DFT results

1. GaCuMo4 (I422): r²SCAN density of states within about 0.2 eV of the Fermi energy 0.599 states/eV per atom, polarization-averaged intraband plasma energy 2.523 eV, free-carrier plasma energy in the ab plane 2.297 eV, c-axis unscreened plasma energy 2.924 eV, ⟨ρλ⟩ (orientational average) 26.63 10⁻¹⁶ Ω m², basal-plane ρλ 30.76 10⁻¹⁶ Ω m²
2. Ga2Ti6P (P-62m): r²SCAN density of states within about 0.2 eV of the Fermi energy 0.755 states/eV per atom